First-principles data

[LAK on r²SCAN geometries] amorphous oxide of Ga and Zn in the atomic ratio 2:1, O atom (bonded to 2 Ga and 1 Zn at 1.84 to 1.98 Å), melt-quench model no. 7, without defects (remark: such values missed their lab check; a learned potential made the glass): ¹⁷O C_Q = 3.93 MHz
[HSE06 on r²SCAN geometries] amorphous In-Ga-Zn oxide (In:Ga:Zn = 2:1:3), O atom (bonded to 2 In and 1 Zn; 3.71 Å from the defect) at an O vacancy holding one H (charge -1; as H on metal; the missing O was bonded to 2 In and 2 Zn; nearest metals In at 1.4 Å, In at 2.3 Å, Zn at 2.4 Å, Zn at 3.1 Å and Zn at 3.1 Å) (remark: such values missed their lab check; a learned potential made the glass; it may ionize in a larger cell; metals trap two of the electrons, and in HSE06 such forms are almost never as stable as charge +1): ¹⁷O C_Q = 5.30 MHz
[LAK on r²SCAN geometries] amorphous In-Ga oxide (In:Ga = 1:1), O atom (bonded to 1 In and 2 Ga; 3.02 Å from the defect) at an O vacancy with one H 3.2 Å away (charge -1; as H on metal; the missing O was bonded to 1 In and 2 Ga; the metals nearest to the vacant site are In at 1.7 Å, Ga at 1.7 Å, Ga at 2.2 Å, Ga at 2.6 Å and Ga at 3.5 Å) (remark: such values missed their lab check; a learned potential made the glass; metals trap two of the electrons, and in HSE06 such forms are almost never as stable as charge +1; includes a lasting rearrangement of the glass): ¹⁷O C_Q = 4.80 MHz
[HSE06 on r²SCAN geometries] amorphous Ga-Zn oxide (Ga:Zn = 1:5), O atom (bonded to 4 Zn; 3.88 Å from the defect) at interstitial H (charge -1; as a hydroxyl; nearest metals Zn at 2.4 Å, Ga at 2.4 Å, Zn at 2.5 Å, Zn at 2.7 Å and Zn at 2.7 Å) (remark: such values missed their lab check; a learned potential made the glass; metals trap two of the electrons, and in HSE06 such forms are almost never as stable as charge +1; includes a lasting rearrangement of the glass): ¹⁷O C_Q = 1.62 MHz
[HSE06 on r²SCAN geometries] amorphous mixed oxide of indium, gallium and zinc in the atomic proportions 1:3:6, O atom (bonded to 1 In, 1 Ga and 2 Zn; 2.56 Å from the defect) at an O vacancy with one H 2.9 Å away (charge -1; as H on metal; the missing O was bonded to 1 Ga and 2 Zn; the metals nearest to the vacant site are Ga at 1.5 Å, Zn at 1.7 Å, Zn at 1.8 Å, Zn at 2.7 Å and Ga at 3.3 Å) (remark: such values missed their lab check; a learned potential made the glass; metals trap two of the electrons, and in HSE06 such forms are almost never as stable as charge +1): ¹⁷O C_Q = -2.75 MHz
[r²SCAN with semicore states] amorphous oxide of In and Ga in the atomic ratio 3:1, O atom (bonded to 3 In and 1 Ga at 1.89 to 2.33 Å), melt-quench model no. 7, without defects (remark: such values missed their lab check; a learned potential made the glass): ¹⁷O C_Q = -3.23 MHz
[HSE06 on r²SCAN geometries] amorphous oxide of In and Ga in the atomic ratio 1:2, O atom (bonded to 3 In and 1 Ga; 3.03 Å from the defect) at an O vacancy (charge +2; the missing O was bonded to 2 In and 1 Ga; nearest metals Ga at 2.2 Å, In at 2.5 Å, Ga at 2.5 Å, In at 2.9 Å and In at 3.5 Å) (remark: such values missed their lab check; a learned potential made the glass): ¹⁷O C_Q = 2.69 MHz
[HSE06 on r²SCAN geometries] amorphous oxide of In and Zn in the atomic ratio 2:1, O atom (bonded to 4 In; 3.18 Å from the defect) at an O vacancy holding one H (charge +1; as H on metal; the missing O was bonded to 3 In; nearest metals In at 2.1 Å, In at 2.2 Å, In at 2.5 Å, Zn at 3.1 Å and Zn at 3.1 Å) (remark: such values missed their lab check; a learned potential made the glass): ¹⁷O C_Q = 3.67 MHz
[HSE06 on r²SCAN geometries] amorphous oxide of In and Zn in the atomic ratio 1:1, O atom (of a hydroxyl; neighbours In at 2.08 Å (which has 5 O), In at 2.29 Å (6 O), In at 2.44 Å (6 O); H at 0.971 Å; 0.97 Å from the defect) at interstitial H (charge -1; as a hydroxyl; nearest metals In at 2.6 Å, In at 2.7 Å, In at 3.2 Å, In at 3.2 Å and In at 3.4 Å) (remark: such values missed their lab check; a learned potential made the glass; it may ionize in a larger cell; metals trap two of the electrons, and in HSE06 such forms are almost never as stable as charge +1): ¹⁷O C_Q = -5.78 MHz, electric-field-gradient (EFG) asymmetry η = 0.41
[LAK on r²SCAN geometries] amorphous In-Ga-Zn oxide (In:Ga:Zn = 1:3:2), O atom (bonded to 3 Ga; 2.57 Å from the defect) at interstitial H (charge +1; as a hydroxyl; nearest metals Zn at 2.3 Å, In at 2.6 Å, Ga at 2.8 Å, Zn at 2.9 Å and Ga at 2.9 Å) (remark: such values missed their lab check; a learned potential made the glass; includes a lasting rearrangement of the glass): ¹⁷O C_Q = 5.16 MHz
[LAK on r²SCAN geometries] amorphous In2O3, O atom (bonded to 4 In; 2.81 Å from the defect) at interstitial H (charge -1; as a hydroxyl; nearest metals In at 2.5 Å, In at 2.6 Å, In at 2.8 Å, In at 2.8 Å and In at 3.0 Å) (remark: such values missed their lab check; a learned potential made the glass; it may ionize in a larger cell; metals trap two of the electrons, and in HSE06 such forms are almost never as stable as charge +1; includes a lasting rearrangement of the glass): ¹⁷O C_Q = 1.47 MHz
[HSE06 on r²SCAN geometries] amorphous oxide of Ga and Zn in the atomic ratio 1:1, O atom (bonded to 2 Ga and 1 Zn; 3.15 Å from the defect) at an O vacancy (charge +2; the missing O was bonded to 2 Ga and 1 Zn; nearest metals Zn at 1.6 Å, Ga at 2.2 Å, Ga at 2.6 Å, Zn at 3.2 Å and Ga at 3.3 Å) (remark: such values missed their lab check; a learned potential made the glass; includes a lasting rearrangement of the glass): ¹⁷O C_Q = 4.90 MHz
[HSE06 on r²SCAN geometries] amorphous oxide of In and Ga in the atomic ratio 1:5, O atom (bonded to 2 In and 1 Ga; 2.67 Å from the defect) at an O vacancy holding two H (charge 0; as two H on metals; the missing O was bonded to 1 In and 2 Ga; nearest metals Ga at 1.6 Å, Ga at 2.1 Å, In at 2.4 Å, Ga at 3.2 Å and Ga at 3.6 Å) (remark: such values missed their lab check; a learned potential made the glass): ¹⁷O C_Q = 6.07 MHz
[HSE06 on r²SCAN geometries] amorphous oxide of In and Zn in the atomic ratio 5:1, O atom (bonded to 3 In and 1 Zn; 2.93 Å from the defect) at an O vacancy holding two H (charge +2; as one H on metal and a hydroxyl; the missing O was bonded to 2 In and 1 Zn; nearest metals Zn at 1.8 Å, In at 2.2 Å, In at 2.5 Å, In at 3.4 Å and In at 3.4 Å) (remark: such values missed their lab check; a learned potential made the glass): ¹⁷O C_Q = -1.67 MHz
[LAK on r²SCAN geometries] amorphous mixed oxide of indium, gallium and zinc in the atomic proportions 2:3:1, O atom (bonded to 2 In and 1 Ga; to 2 In, 1 Ga and 1 Zn without the defect; 2.84 Å from the defect) at an O vacancy holding one H (charge -1; as H on metal; the missing O was bonded to 2 In, 1 Ga and 1 Zn; nearest metals In at 1.7 Å, Zn at 2.2 Å, Ga at 2.3 Å, In at 3.1 Å and Ga at 3.4 Å) (remark: such values missed their lab check; a learned potential made the glass; it may ionize in a larger cell; metals trap two of the electrons, and in HSE06 such forms are almost never as stable as charge +1): ¹⁷O C_Q = 5.51 MHz
[LAK on r²SCAN geometries] amorphous mixed oxide of indium, gallium and zinc in the atomic proportions 3:2:1, O atom (bonded to 2 In and 1 Ga; to 2 In, 1 Ga and 1 Zn without the defect; 2.65 Å from the defect) at an O vacancy holding one H (charge -1; as H on metal; the missing O was bonded to 1 In, 1 Ga and 1 Zn; nearest metals In at 1.7 Å, Ga at 1.8 Å, Ga at 2.7 Å, Ga at 3.1 Å and In at 3.7 Å) (remark: such values missed their lab check; a learned potential made the glass; metals trap two of the electrons, and in HSE06 such forms are almost never as stable as charge +1; includes a lasting rearrangement of the glass): ¹⁷O C_Q = 5.25 MHz
[r²SCAN] amorphous mixed oxide of indium, gallium and zinc in the atomic proportions 2:1:1, O atom (bonded to 1 In, 1 Ga and 2 Zn; 3.03 Å from the defect) at an O vacancy holding one H (charge -1; as H on metal; the missing O was bonded to 3 In and 1 Zn; nearest metals In at 1.8 Å, In at 2.1 Å, Zn at 2.2 Å, In at 2.3 Å and Ga at 3.2 Å) (remark: such values missed their lab check; a learned potential made the glass; it may ionize in a larger cell; metals trap two of the electrons, and in HSE06 such forms are almost never as stable as charge +1): ¹⁷O C_Q = 4.45 MHz, electric-field-gradient (EFG) asymmetry η = 0.47
[LAK on r²SCAN geometries] amorphous mixed oxide of indium, gallium and zinc in the atomic proportions 3:1:1, O atom (bonded to 4 In; 3.23 Å from the defect) at an O vacancy with one H 2.9 Å away (charge -1; as H on metal; the missing O was bonded to 2 In, 1 Ga and 1 Zn; the metals nearest to the vacant site are Ga at 1.4 Å, In at 2.0 Å, In at 2.2 Å, Zn at 2.4 Å and Ga at 3.2 Å) (remark: such values missed their lab check; a learned potential made the glass; the structure isn't a minimum in HSE06; it may ionize in a larger cell; metals trap two of the electrons, and in HSE06 such forms are almost never as stable as charge +1): ¹⁷O C_Q = -2.31 MHz
[HSE06 on r²SCAN geometries] amorphous oxide of In and Ga in the atomic ratio 2:1, O atom (bonded to 1 In and 2 Ga; 2.73 Å from the defect) at an O vacancy (charge +2; the missing O was bonded to 2 In and 2 Ga; nearest metals Ga at 2.3 Å, Ga at 2.3 Å, In at 2.4 Å, In at 2.4 Å and In at 3.6 Å) (remark: such values missed their lab check; a learned potential made the glass): ¹⁷O C_Q = 4.67 MHz
[HSE06 on r²SCAN geometries] a-InGaZnO4, O atom (bonded to 1 In, 1 Ga and 2 Zn; 2.97 Å from the defect) at an O vacancy with one H 3.4 Å away (charge -1; as H on metal; the missing O was bonded to 3 In and 1 Ga; the metals nearest to the vacant site are Ga at 1.5 Å, Zn at 1.9 Å, Ga at 2.2 Å, Zn at 3.2 Å and Ga at 3.3 Å) (remark: such values missed their lab check; a learned potential made the glass; metals trap two of the electrons, and in HSE06 such forms are almost never as stable as charge +1): ¹⁷O C_Q = -2.68 MHz
[LAK on r²SCAN geometries] amorphous mixed oxide of indium, gallium and zinc in the atomic proportions 1:4:1, O atom (bonded to 1 In and 2 Ga; 2.76 Å from the defect) at an O vacancy holding two H (charge 0; as two H on metals; the missing O was bonded to 1 In, 1 Ga and 1 Zn; nearest metals Zn at 2.1 Å, Ga at 2.2 Å, In at 2.6 Å, Ga at 2.8 Å and Zn at 3.1 Å) (remark: such values missed their lab check; a learned potential made the glass): ¹⁷O C_Q = 4.79 MHz
[r²SCAN with semicore states] amorphous mixed oxide of indium, gallium and zinc in the atomic proportions 10:1:1, O atom (bonded to 4 In at 2.11 to 2.31 Å), melt-quench model no. 6, without defects (remark: such values missed their lab check; a learned potential made the glass): ¹⁷O C_Q = -2.07 MHz
[LAK on r²SCAN geometries] amorphous oxide of Ga and Zn in the atomic ratio 5:1, O atom (bonded to 3 Ga at 1.85 to 1.89 Å) (the 4th highest in coupling of 4 such), melt-quench model no. 8, without defects (remark: such values missed their lab check; a learned potential made the glass): ¹⁷O C_Q = 3.87 MHz
[HSE06 on r²SCAN geometries] amorphous mixed oxide of indium, gallium and zinc in the atomic proportions 5:1:6, O atom (bonded to 1 In, 1 Ga and 2 Zn; 3.24 Å from the defect) at an O vacancy holding one H (charge -1; as H on metal; the missing O was bonded to 1 In, 1 Ga and 2 Zn; nearest metals Ga at 1.5 Å, Zn at 1.9 Å, In at 2.0 Å, Zn at 2.7 Å and Zn at 2.8 Å) (remark: such values missed their lab check; a learned potential made the glass; it may ionize in a larger cell; metals trap two of the electrons, and in HSE06 such forms are almost never as stable as charge +1): ¹⁷O C_Q = -3.51 MHz
[r²SCAN with semicore states] amorphous mixed oxide of indium, gallium and zinc in the atomic proportions 1:2:1, O atom (bonded to 1 In, 1 Ga and 1 Zn at 1.88 to 2.07 Å), melt-quench model no. 7, without defects (remark: such values missed their lab check; a learned potential made the glass): ¹⁷O C_Q = 5.82 MHz
[LAK on r²SCAN geometries] amorphous In-Ga-Zn oxide (In:Ga:Zn = 5:1:3), O atom (bonded to 2 In, 1 Ga and 1 Zn; 2.28 Å from the defect) at interstitial H (charge -1; as a hydroxyl; nearest metals Zn at 2.5 Å, Zn at 2.8 Å, In at 2.8 Å, In at 2.8 Å and Zn at 2.8 Å) (remark: such values missed their lab check; a learned potential made the glass; it may ionize in a larger cell; metals trap two of the electrons, and in HSE06 such forms are almost never as stable as charge +1; includes a lasting rearrangement of the glass): ¹⁷O C_Q = -1.47 MHz
[LAK on r²SCAN geometries] amorphous oxide of In and Zn in the atomic ratio 1:3, O atom (bonded to 2 In and 2 Zn at 2.04 to 2.23 Å), melt-quench model no. 7, without defects (remark: such values missed their lab check; a learned potential made the glass): ¹⁷O C_Q = -3.21 MHz
[HSE06 on r²SCAN geometries] amorphous mixed oxide of indium, gallium and zinc in the atomic proportions 4:1:1, O atom (bonded to 3 In and 1 Ga; 3.84 Å from the defect) at an O vacancy holding one H (charge -1; as H on metal; the missing O was bonded to 4 In; nearest metals In at 1.6 Å, In at 2.0 Å, In at 2.3 Å, In at 2.7 Å and In at 3.8 Å) (remark: such values missed their lab check; a learned potential made the glass; it may ionize in a larger cell; metals trap two of the electrons, and in HSE06 such forms are almost never as stable as charge +1): ¹⁷O C_Q = -2.38 MHz
[HSE06 on r²SCAN geometries] amorphous oxide of In and Zn in the atomic ratio 1:2, O atom (of a hydroxyl; neighbours Zn at 1.97 Å (which has 4 O), Zn at 2.13 Å (5 O), In at 2.41 Å (6 O); H at 0.972 Å; 0.97 Å from the defect) at interstitial H (charge -1; as a hydroxyl; nearest metals Zn at 2.5 Å, Zn at 2.5 Å, In at 2.7 Å, In at 2.9 Å and Zn at 3.0 Å) (remark: such values missed their lab check; a learned potential made the glass; it may ionize in a larger cell; metals trap two of the electrons, and in HSE06 such forms are almost never as stable as charge +1; includes a lasting rearrangement of the glass): ¹⁷O C_Q = -6.05 MHz, electric-field-gradient (EFG) asymmetry η = 0.46
[LAK on r²SCAN geometries] amorphous mixed oxide of indium, gallium and zinc in the atomic proportions 2:1:2, O atom (bonded to 2 In and 1 Ga; 3.61 Å from the defect) at an O vacancy with one H 2.2 Å away (charge -1; as H on metal; the missing O was bonded to 2 In and 1 Zn; the metals nearest to the vacant site are Zn at 1.7 Å, In at 2.0 Å, In at 2.4 Å, Zn at 2.9 Å and Ga at 3.5 Å) (remark: such values missed their lab check; a learned potential made the glass; metals trap two of the electrons, and in HSE06 such forms are almost never as stable as charge +1): ¹⁷O C_Q = 4.30 MHz
[r²SCAN] amorphous oxide of Ga and Zn in the atomic ratio 1:2, O atom (bonded to 1 Ga and 3 Zn; 3.11 Å from the defect) at interstitial H (charge -1; as a hydroxyl; nearest metals Ga at 2.3 Å, Zn at 2.4 Å, Ga at 2.6 Å, Ga at 2.7 Å and Zn at 2.8 Å) (remark: such values missed their lab check; a learned potential made the glass; it may ionize in a larger cell; metals trap two of the electrons, and in HSE06 such forms are almost never as stable as charge +1; the sign means little, as η is near 1): ¹⁷O C_Q = 1.02 MHz, electric-field-gradient (EFG) asymmetry η = 0.96
[r²SCAN] amorphous In-Ga-Zn oxide (In:Ga:Zn = 1:1:2), O atom (bonded to 2 Ga and 1 Zn; 2.53 Å from the defect) at an O vacancy holding one H (charge -1; as H on metal; the missing O was bonded to 1 In, 1 Ga and 2 Zn; nearest metals In at 1.6 Å, Ga at 1.6 Å, Zn at 2.5 Å, Ga at 2.9 Å and Zn at 2.9 Å) (remark: such values missed their lab check; a learned potential made the glass; metals trap two of the electrons, and in HSE06 such forms are almost never as stable as charge +1): ¹⁷O C_Q = 3.14 MHz, electric-field-gradient (EFG) asymmetry η = 0.44